DFT (r2SCAN) predicts that La6CrGe2S14 [P1] has a C45 of 1.4 GPa, a C46 of -1.8 GPa and a C56 of 0.3 GPa.